Relaxed structures from a DFT study of interstitial Si at the 90° Shockley partial in Si (Fd-3m)

They can include metastable forms and reference structures, such as a clean host or a free molecule. Learned potentials proposed many of the starting structures, and made any amorphous part.

The defect in the dipole's cell (Si577, charge -1, net moment 1 μB), relaxed in r2SCAN:
577
Lattice="18.8433 -18.9121 -0.0004 21.0148 18.9121 -0.0003 0 0 15.3992" pbc="T T T"
Si 16.549 -15.355 0.046
Si 16.453 -12.993 0.021
Si 23.084 -12.995 0.042
Si 18.668 -12.208 0.026
Si 25.255 -12.162 0.043
Si 11.926 -9.861 0.014
Si 25.218 -9.83 0.004
Si 7.477 -6.668 0.036
Si 9.704 -5.795 0.036
Si 35.344 2.766 0.039
Si 30.726 5.734 0.008
Si 32.943 6.652 0.019
Si 26.256 9.048 0.003
Si 28.498 9.842 0.016
Si 15.149 12.204 0
Si 21.755 12.208 0.021
Si 17.335 13.007 0.016
Si 23.972 12.993 0.034
Si 17.238 15.359 0.045
Si 21.014 -16.154 0.076
Si 9.695 -3.378 0.06
Si 31.715 -2.863 0.141
Si 5.072 -2.753 0.089
Si 37.91 -0.391 0.095
Si 35.622 0.402 0.106
Si 8.65 2.9 0.127
Si 4.345 3.565 0.089
Si 23.876 15.353 0.065
Si 19.415 16.165 0.054
Si 4.753 -0.395 0.236
Si 2.5 0.402 0.151
Si 9.098 0.621 0.524
Si 30.994 -0.727 0.859
Si 11.36 0.633 1.428
Si 28.811 -0.698 1.731
Si 15.731 -0.396 1.712
Si 13.142 -3.477 1.827
Si 15.44 -2.742 1.834
Si 17.988 0.396 1.793
Si 18.277 2.745 1.837
Si 11.776 2.915 1.79
Si 13.989 3.601 1.815
Si 13.09 -13.018 1.948
Si 15.317 -12.213 1.943
Si 21.933 -9.859 1.926
Si 15.29 -9.842 1.917
Si 28.516 -9.796 1.887
Si 17.52 -9.059 1.916
Si 24.125 -9.06 1.926
Si 10.811 -9.035 1.941
Si 30.729 -6.789 1.893
Si 17.548 -6.696 1.884
Si 24.127 -6.724 1.9
Si 10.823 -6.629 1.949
Si 26.325 -5.972 1.89
Si 13.079 -5.858 1.876
Si 19.778 -5.906 1.889
Si 26.337 -3.65 1.883
Si 19.878 -3.546 1.862
Si 28.532 -2.99 1.889
Si 22.109 -2.744 1.873
Si 22.335 -0.389 1.854
Si 24.567 0.408 1.87
Si 24.946 2.747 1.878
Si 20.513 3.548 1.86
Si 27.253 3.479 1.884
Si 14.052 5.941 1.855
Si 20.628 5.908 1.882
Si 27.335 5.856 1.907
Si 29.603 6.601 1.925
Si 16.256 6.713 1.868
Si 22.863 6.696 1.896
Si 9.686 6.801 1.873
Si 29.611 9.011 1.938
Si 16.276 9.06 1.893
Si 22.898 9.059 1.918
Si 11.901 9.809 1.886
Si 25.132 9.84 1.93
Si 18.476 9.855 1.909
Si 18.439 12.209 1.934
Si 20.639 13.002 1.945
Si 17.696 -16.145 1.975
Si 19.893 -15.355 1.99
Si 19.784 -13.001 1.956
Si 21.98 -12.209 1.961
Si 32.911 -5.986 1.951
Si 6.321 -5.894 1.965
Si 32.85 -3.659 2.005
Si 6.25 -3.521 2.001
Si 34.98 -2.767 1.98
Si 8.469 -2.652 2.018
Si 39.019 0.406 2.008
Si 31.948 2.658 1.967
Si 5.445 2.767 2.024
Si 34.173 3.524 1.963
Si 7.571 3.662 2.039
Si 7.509 5.993 1.974
Si 25.109 12.211 1.954
Si 20.538 15.359 1.972
Si 22.737 16.149 1.991
Si 1.416 -0.403 2.051
Si 34.6 -0.421 2.075
Si 5.823 0.421 2.183
Si 32.338 0.348 2.349
Si 8.097 -0.313 2.379
Si 12.368 -0.304 3.426
Si 14.657 0.408 3.609
Si 12.02 -2.647 3.742
Si 19.049 -0.399 3.737
Si 25.695 -0.404 3.748
Si 27.982 0.289 3.708
Si 14.991 2.752 3.734
Si 10.774 3.762 3.741
Si 18.635 -9.844 3.846
Si 14.165 -9.052 3.839
Si 20.848 -9.052 3.847
Si 27.419 -9.05 3.818
Si 14.191 -6.671 3.807
Si 20.872 -6.694 3.819
Si 27.415 -6.732 3.816
Si 29.637 -6.057 3.815
Si 16.444 -5.904 3.805
Si 23.084 -5.893 3.823
Si 29.63 -3.755 3.807
Si 16.539 -3.541 3.768
Si 23.174 -3.537 3.806
Si 18.797 -2.752 3.784
Si 25.39 -2.752 3.807
Si 21.295 0.409 3.779
Si 28.382 2.644 3.796
Si 21.594 2.759 3.789
Si 17.212 3.544 3.761
Si 23.858 3.547 3.806
Si 17.32 5.902 3.791
Si 23.967 5.908 3.822
Si 10.779 6.066 3.786
Si 12.998 6.745 3.787
Si 19.536 6.699 3.808
Si 26.226 6.669 3.834
Si 13 9.064 3.812
Si 19.57 9.057 3.832
Si 15.201 9.83 3.831
Si 21.786 9.848 3.844
Si 21.016 -16.154 3.921
Si 16.564 -15.349 3.894
Si 16.461 -12.99 3.871
Si 23.086 -12.993 3.891
Si 18.674 -12.203 3.876
Si 25.257 -12.159 3.894
Si 11.927 -9.856 3.865
Si 25.223 -9.826 3.855
Si 7.475 -6.665 3.885
Si 9.703 -5.793 3.885
Si 9.694 -3.377 3.909
Si 31.768 -2.882 3.932
Si 5.074 -2.752 3.935
Si 37.979 -0.393 3.941
Si 35.368 2.759 3.889
Si 30.726 3.374 3.872
Si 4.346 3.567 3.937
Si 30.715 5.788 3.87
Si 32.948 6.657 3.873
Si 26.255 9.05 3.855
Si 28.496 9.847 3.864
Si 15.173 12.159 3.863
Si 21.756 12.208 3.867
Si 17.345 12.998 3.865
Si 23.972 12.994 3.881
Si 17.252 15.35 3.893
Si 23.878 15.354 3.911
Si 19.43 16.158 3.902
Si 2.503 0.402 3.98
Si 35.731 0.403 3.951
Si 8.649 2.899 3.977
Si 4.754 -0.395 4.074
Si 31.358 -0.594 4.302
Si 9.095 0.62 4.374
Si 11.356 0.632 5.279
Si 29.159 -0.596 5.518
Si 15.725 -0.394 5.564
Si 17.979 0.4 5.646
Si 11.774 2.913 5.641
Si 28.52 -9.793 5.739
Si 30.735 -6.779 5.748
Si 17.554 -6.691 5.735
Si 24.166 -6.686 5.749
Si 13.079 -5.856 5.726
Si 19.785 -5.899 5.74
Si 26.372 -5.909 5.738
Si 26.442 -3.567 5.727
Si 13.14 -3.475 5.677
Si 19.887 -3.54 5.714
Si 28.666 -2.882 5.722
Si 15.437 -2.741 5.685
Si 22.121 -2.735 5.727
Si 22.403 -0.386 5.689
Si 24.67 0.397 5.697
Si 24.971 2.745 5.722
Si 18.273 2.75 5.689
Si 27.279 3.466 5.735
Si 13.987 3.601 5.667
Si 20.511 3.552 5.712
Si 14.051 5.94 5.708
Si 20.626 5.91 5.733
Si 16.258 6.703 5.723
Si 22.861 6.699 5.747
Si 9.687 6.803 5.724
Si 11.903 9.816 5.739
Si 17.714 -16.139 5.823
Si 19.907 -15.345 5.838
Si 13.103 -13.015 5.797
Si 19.796 -12.99 5.806
Si 15.327 -12.206 5.792
Si 21.991 -12.194 5.81
Si 15.296 -9.837 5.767
Si 21.95 -9.84 5.776
Si 17.526 -9.053 5.766
Si 10.813 -9.029 5.792
Si 24.145 -9.031 5.776
Si 10.823 -6.625 5.8
Si 32.924 -5.989 5.787
Si 6.319 -5.891 5.815
Si 32.87 -3.665 5.825
Si 35.002 -2.764 5.819
Si 39.079 0.416 5.848
Si 31.982 2.658 5.808
Si 34.199 3.527 5.81
Si 27.34 5.85 5.756
Si 7.51 5.994 5.825
Si 29.597 6.628 5.786
Si 16.283 9.044 5.753
Si 29.608 9.03 5.792
Si 22.896 9.062 5.769
Si 25.13 9.843 5.781
Si 18.48 9.85 5.76
Si 18.448 12.203 5.784
Si 25.107 12.214 5.805
Si 20.646 12.998 5.796
Si 20.549 15.353 5.821
Si 22.745 16.148 5.84
Si 6.247 -3.518 5.85
Si 8.466 -2.652 5.868
Si 1.454 -0.4 5.897
Si 34.723 -0.403 5.905
Si 5.444 2.767 5.873
Si 7.57 3.662 5.889
Si 32.478 0.333 6.043
Si 5.815 0.42 6.031
Si 8.091 -0.313 6.228
Si 12.363 -0.304 7.277
Si 14.651 0.408 7.46
Si 16.541 -3.538 7.617
Si 23.211 -3.521 7.647
Si 18.799 -2.749 7.63
Si 25.434 -2.717 7.647
Si 12.017 -2.647 7.593
Si 19.066 -0.397 7.574
Si 25.806 -0.377 7.595
Si 28.168 0.275 7.581
Si 21.321 0.407 7.604
Si 14.99 2.752 7.584
Si 21.602 2.759 7.633
Si 17.211 3.546 7.616
Si 23.867 3.544 7.647
Si 10.772 3.762 7.592
Si 10.78 6.067 7.636
Si 12.997 6.748 7.638
Si 16.582 -15.34 7.743
Si 16.473 -12.981 7.72
Si 23.09 -12.988 7.741
Si 18.684 -12.194 7.725
Si 25.261 -12.151 7.743
Si 11.932 -9.85 7.713
Si 18.645 -9.835 7.695
Si 25.23 -9.817 7.704
Si 14.169 -9.047 7.688
Si 20.858 -9.041 7.696
Si 27.424 -9.035 7.666
Si 7.472 -6.658 7.736
Si 14.193 -6.667 7.655
Si 20.887 -6.683 7.667
Si 27.428 -6.713 7.664
Si 29.644 -6.025 7.666
Si 16.446 -5.901 7.653
Si 23.102 -5.877 7.67
Si 9.702 -5.791 7.736
Si 29.67 -3.717 7.664
Si 31.817 -2.874 7.744
Si 28.416 2.644 7.652
Si 35.394 2.764 7.737
Si 30.747 3.388 7.702
Si 30.727 5.798 7.709
Si 17.319 5.903 7.65
Si 23.969 5.907 7.669
Si 19.536 6.7 7.66
Si 26.226 6.669 7.68
Si 32.959 6.665 7.719
Si 13 9.069 7.663
Si 19.57 9.057 7.685
Si 26.254 9.05 7.702
Si 15.202 9.834 7.681
Si 21.786 9.849 7.697
Si 28.492 9.857 7.716
Si 15.176 12.164 7.709
Si 21.756 12.208 7.722
Si 17.352 12.994 7.711
Si 23.972 12.994 7.734
Si 17.264 15.344 7.733
Si 19.441 16.157 7.748
Si 21.02 -16.15 7.773
Si 9.692 -3.375 7.76
Si 5.073 -2.752 7.788
Si 38.054 -0.388 7.777
Si 2.509 0.405 7.841
Si 35.843 0.42 7.772
Si 8.647 2.899 7.828
Si 4.35 3.571 7.788
Si 23.878 15.354 7.765
Si 31.384 -0.581 7.867
Si 4.757 -0.394 7.931
Si 9.088 0.62 8.226
Si 11.352 0.631 9.131
Si 15.729 -0.395 9.408
Si 13.14 -3.474 9.526
Si 15.437 -2.741 9.532
Si 29.262 -0.556 9.538
Si 22.407 -0.385 9.522
Si 17.986 0.398 9.484
Si 24.671 0.398 9.51
Si 32.63 0.362 9.515
Si 18.277 2.747 9.536
Si 11.773 2.912 9.491
Si 13.986 3.601 9.517
Si 13.113 -13.006 9.645
Si 15.334 -12.199 9.64
Si 15.3 -9.832 9.616
Si 21.955 -9.834 9.625
Si 28.521 -9.788 9.586
Si 10.813 -9.028 9.64
Si 17.53 -9.049 9.614
Si 24.151 -9.022 9.624
Si 30.735 -6.765 9.596
Si 17.557 -6.687 9.582
Si 24.175 -6.675 9.598
Si 10.824 -6.624 9.649
Si 32.926 -5.977 9.632
Si 13.079 -5.855 9.575
Si 19.789 -5.897 9.585
Si 26.381 -5.889 9.586
Si 19.894 -3.538 9.556
Si 26.463 -3.543 9.574
Si 28.689 -2.84 9.581
Si 22.131 -2.734 9.564
Si 24.973 2.744 9.568
Si 32.006 2.662 9.605
Si 27.278 3.471 9.573
Si 20.515 3.55 9.556
Si 14.051 5.94 9.557
Si 20.628 5.909 9.583
Si 27.341 5.852 9.6
Si 29.597 6.632 9.624
Si 16.254 6.716 9.579
Si 22.863 6.697 9.596
Si 9.688 6.807 9.573
Si 29.608 9.032 9.637
Si 16.275 9.063 9.613
Si 22.898 9.06 9.62
Si 11.903 9.828 9.588
Si 25.131 9.84 9.632
Si 18.478 9.852 9.613
Si 18.443 12.204 9.638
Si 17.718 -16.136 9.677
Si 19.91 -15.343 9.691
Si 19.799 -12.986 9.657
Si 21.994 -12.19 9.66
Si 6.319 -5.892 9.67
Si 32.877 -3.655 9.663
Si 6.247 -3.519 9.705
Si 35.015 -2.768 9.656
Si 8.465 -2.651 9.721
Si 34.82 -0.403 9.686
Si 39.082 0.419 9.719
Si 5.443 2.769 9.726
Si 34.212 3.539 9.652
Si 7.57 3.664 9.74
Si 7.511 5.997 9.674
Si 25.107 12.212 9.657
Si 20.642 13 9.65
Si 20.544 15.355 9.677
Si 22.742 16.149 9.695
Si 1.455 -0.398 9.761
Si 5.811 0.421 9.889
Si 8.088 -0.313 10.083
Si 12.367 -0.305 11.125
Si 31.385 -0.533 11.177
Si 14.658 0.407 11.307
Si 12.019 -2.647 11.443
Si 19.06 -0.399 11.415
Si 27.98 0.309 11.364
Si 21.309 0.407 11.436
Si 14.992 2.751 11.433
Si 10.773 3.764 11.441
Si 18.641 -9.838 11.544
Si 14.168 -9.048 11.536
Si 20.854 -9.046 11.544
Si 27.424 -9.033 11.513
Si 14.193 -6.669 11.504
Si 20.879 -6.688 11.514
Si 27.425 -6.711 11.511
Si 29.642 -6.019 11.52
Si 16.445 -5.902 11.501
Si 23.092 -5.885 11.517
Si 29.659 -3.709 11.515
Si 16.541 -3.54 11.462
Si 23.194 -3.531 11.494
Si 18.799 -2.751 11.473
Si 31.79 -2.816 11.545
Si 25.413 -2.736 11.494
Si 25.697 -0.388 11.453
Si 28.382 2.65 11.505
Si 21.6 2.757 11.479
Si 30.725 3.377 11.506
Si 17.213 3.543 11.462
Si 23.864 3.541 11.492
Si 30.722 5.788 11.54
Si 17.32 5.901 11.496
Si 23.971 5.904 11.518
Si 10.781 6.069 11.485
Si 19.537 6.7 11.51
Si 26.23 6.662 11.531
Si 12.998 6.75 11.486
Si 13 9.072 11.51
Si 19.57 9.058 11.536
Si 21.786 9.849 11.547
Si 15.191 9.865 11.542
Si 21.016 -16.151 11.628
Si 16.574 -15.342 11.593
Si 16.468 -12.983 11.57
Si 23.089 -12.988 11.592
Si 18.68 -12.197 11.575
Si 25.26 -12.151 11.593
Si 11.93 -9.853 11.561
Si 25.229 -9.817 11.553
Si 7.475 -6.666 11.589
Si 9.703 -5.794 11.587
Si 9.693 -3.377 11.61
Si 5.071 -2.751 11.641
Si 38.022 -0.387 11.639
Si 35.797 0.418 11.639
Si 35.382 2.767 11.588
Si 4.347 3.57 11.64
Si 32.954 6.662 11.564
Si 26.256 9.045 11.553
Si 28.496 9.845 11.57
Si 15.152 12.207 11.58
Si 21.755 12.209 11.573
Si 17.343 12.999 11.564
Si 23.971 12.994 11.585
Si 17.252 15.346 11.585
Si 23.875 15.355 11.618
Si 19.429 16.16 11.604
Si 2.496 0.403 11.709
Si 8.649 2.9 11.677
Si 4.749 -0.394 11.791
Si 9.093 0.621 12.075
Si 32.536 0.407 12.988
Si 11.358 0.632 12.979
Si 15.733 -0.396 13.258
Si 17.991 0.395 13.334
Si 11.775 2.914 13.34
Si 28.521 -9.787 13.433
Si 30.731 -6.769 13.442
Si 17.553 -6.69 13.431
Si 24.147 -6.701 13.447
Si 13.079 -5.858 13.425
Si 19.781 -5.901 13.434
Si 26.349 -5.931 13.436
Si 26.406 -3.597 13.426
Si 13.142 -3.477 13.376
Si 19.881 -3.543 13.404
Si 28.622 -2.911 13.44
Si 15.44 -2.743 13.382
Si 22.111 -2.74 13.41
Si 28.749 -0.58 13.381
Si 22.351 -0.387 13.372
Si 24.59 0.402 13.366
Si 18.278 2.745 13.385
Si 24.954 2.741 13.422
Si 31.984 2.678 13.394
Si 20.515 3.548 13.405
Si 27.262 3.466 13.432
Si 13.988 3.6 13.365
Si 14.052 5.94 13.405
Si 20.629 5.907 13.431
Si 16.256 6.712 13.423
Si 22.864 6.695 13.444
Si 9.688 6.808 13.421
Si 11.905 9.824 13.435
Si 17.7 -16.142 13.53
Si 19.896 -15.351 13.543
Si 13.106 -12.994 13.496
Si 19.788 -12.995 13.507
Si 15.33 -12.197 13.489
Si 21.984 -12.201 13.51
Si 15.298 -9.831 13.465
Si 21.942 -9.848 13.475
Si 17.526 -9.051 13.464
Si 10.812 -9.036 13.491
Si 24.136 -9.042 13.474
Si 10.824 -6.63 13.499
Si 6.32 -5.894 13.518
Si 32.884 -5.886 13.496
Si 32.805 -3.52 13.54
Si 34.992 -2.77 13.511
Si 34.687 -0.427 13.514
Si 34.202 3.557 13.497
Si 27.34 5.846 13.457
Si 7.511 5.997 13.523
Si 29.607 6.597 13.483
Si 29.613 9.008 13.491
Si 16.276 9.058 13.454
Si 22.898 9.059 13.469
Si 25.132 9.84 13.48
Si 18.475 9.857 13.463
Si 18.439 12.211 13.49
Si 25.108 12.211 13.505
Si 20.639 13.003 13.501
Si 20.537 15.359 13.529
Si 22.736 16.149 13.547
Si 6.249 -3.52 13.553
Si 8.467 -2.652 13.57
Si 1.422 -0.401 13.624
Si 39.03 0.41 13.592
Si 5.445 2.769 13.575
Si 7.571 3.665 13.589
Si 5.818 0.421 13.739
Si 8.093 -0.313 13.932
Si 30.695 0.265 14.259
Si 12.371 -0.305 14.974
Si 14.661 0.407 15.157
Si 23.155 -3.553 15.344
Si 16.54 -3.541 15.315
Si 18.798 -2.753 15.327
Si 25.365 -2.775 15.347
Si 12.021 -2.648 15.292
Si 19.053 -0.4 15.275
Si 25.535 -0.42 15.329
Si 27.75 0.295 15.303
Si 21.299 0.408 15.306
Si 14.993 2.751 15.282
Si 21.595 2.757 15.333
Si 17.215 3.541 15.311
Si 23.857 3.544 15.347
Si 10.774 3.764 15.29
Si 17.321 5.899 15.343
Si 10.78 6.07 15.334
Si 12.999 6.747 15.334
Si 18.63 -9.849 15.394
Si 14.164 -9.054 15.387
Si 20.842 -9.059 15.395
Si 27.414 -9.056 15.364
Si 14.191 -6.672 15.355
Si 20.863 -6.702 15.365
Si 27.403 -6.74 15.362
Si 29.622 -6.066 15.365
Si 16.444 -5.905 15.352
Si 23.071 -5.905 15.369
Si 29.6 -3.767 15.38
Si 28.347 2.614 15.362
Si 30.72 3.264 15.373
Si 23.969 5.906 15.369
Si 19.537 6.698 15.358
Si 26.226 6.668 15.38
Si 12.999 9.068 15.357
Si 19.57 9.057 15.383
Si 21.787 9.848 15.395
Si 15.189 9.862 15.373
